DFT results

PBEsol gives tetragonal BCaFe in P4/nmm a density of states within about 0.4 eV of the Fermi level of 0.775 states/eV per atom, a spin polarisation near the Fermi level of -30.63 % and a largest spin moment on one atom of 0.753 μB.

r²SCAN predicts that tetragonal PdSi2Ti2 in P4/mbm has a density of states within about 0.4 eV of the Fermi level of 0.530 states/eV per atom.

mBEEF gives a neutral Ag-on-La antisite in La2Ni3AgSi4 in P-4m2 (30-atom cell) a density of states within about 0.4 eV of the Fermi level of 0.480 states/eV per atom.

TM predicts that tetragonal Ca2GaP3Pd7 in I-4m2 has a density of states within about 0.4 eV of the Fermi level of 0.410 states/eV per atom.

MS-PBEl predicts that Tl substituting for In in La3In4Ge in I4/mcm (1 in 16) (remark: doubtful: the cells may differ in a second way, such as a distortion that only some of them made, so their differences needn't come from the stated change) has a density of states within about 0.4 eV of the Fermi level of 0.612 states/eV per atom.

r²SCAN predicts that monoclinic ordered Mg0.5Zn2.5Au in C2/m has a density of states within about 0.4 eV of the Fermi level of 0.260 states/eV per atom.

r2SCAN+rVV10 predicts that a neutral N vacancy (4-fold site) in In5AlN2As4 in P3m1 (36-atom cell) has a density of states within about 0.4 eV of the Fermi level of 0.152 states/eV per atom.

r²SCAN gives a neutral Ir-on-Al antisite in Zr3IrCoNiAl3 in P3 (27-atom cell) a density of states within about 0.4 eV of the Fermi level of 0.605 states/eV per atom.

LDA gives Pb_{Mg} in tetragonal MgSnTi2 in P4/mmm (1/8 substitution) a density of states within about 0.4 eV of the Fermi level of 1.025 states/eV per atom.

OFR2 gives Sb_{Sn} in cubic K2O6SnTa in Fm-3m (1/4 substitution) a density of states within about 0.4 eV of the Fermi level of 0.426 states/eV per atom.

PBEsol gives B substituting for N (next to 3 Ti and 3 Zr) in ZrTiV2N4 in R-3m (12.5% B) a density of states within about 0.4 eV of the Fermi level of 0.606 states/eV per atom.

HISS predicts that Co_{Zr} in tetragonal Zr2Si (dizirconium silicide) in I4/mcm (1/16 substitution) has a density of states within about 0.4 eV of the Fermi level of 0.426 states/eV per atom, a spin polarisation near the Fermi level of 3.61 %, a net spin moment of the cell of 3.115 μB and a largest spin moment on one atom of 2.151 μB.

MN12-SX gives rhombohedral Pt4Yb3 in R-3 a density of states within about 0.4 eV of the Fermi level of 0.319 states/eV per atom.

SCAN gives orthorhombic ordered YAs0.75Sb0.25 in Cmmm a density of states within about 0.4 eV of the Fermi level of 0.104 states/eV per atom.

PBEsol gives orthorhombic Mg2PdSc in Cmcm a density of states within about 0.4 eV of the Fermi level of 0.641 states/eV per atom.

r2SCAN+rVV10 predicts that tetragonal MnPt8 in I4/mmm has a density of states within about 0.4 eV of the Fermi level of 1.018 states/eV per atom, a spin polarisation near the Fermi level of 14.80 % and a largest spin moment on one atom of 4.118 μB.

HSE06 gives a neutral Nb interstitial in TaNbC2 in P31m (36-atom cell) a density of states within about 0.4 eV of the Fermi level of 0.385 states/eV per atom.

PBEsol gives a neutral S vacancy in Sc2CS in R-3m (28-atom cell) a density of states within about 0.4 eV of the Fermi level of 0.219 states/eV per atom.

PBEsol gives orthorhombic Al3Cu10Ga2Zn in Amm2 a density of states within about 0.4 eV of the Fermi level of 0.214 states/eV per atom.

r²SCAN predicts that Fe_{Ni} (site 1 of 2) in rhombohedral Co2Cu3Ni2 in R3m (25% Fe-doped) has a density of states within about 0.4 eV of the Fermi level of 0.679 states/eV per atom, a spin polarisation near the Fermi level of -57.98 %, a net spin moment of the cell of 11.88 μB and a largest spin moment on one atom of 2.867 μB.

r2SCAN+D3(BJ)-ATM gives a neutral S-on-As antisite in Mo2AsS2 in P-1 (30-atom cell) a density of states within about 0.4 eV of the Fermi level of 0.304 states/eV per atom.

r2SCAN-L gives tetragonal AgGe2Hf in P4/nmm a density of states within about 0.4 eV of the Fermi level of 0.389 states/eV per atom.

AM05 gives Sc3Se in Pnma a density of states within about 0.4 eV of the Fermi level of 1.101 states/eV per atom.

HSE06 predicts that C_{N} (next to 3 Mg, 2 Ta and 1 Ti) in rhombohedral Mg4N8Ta3Ti in R-3m (1/16 substitution) has a density of states within about 0.4 eV of the Fermi level of 0.201 states/eV per atom.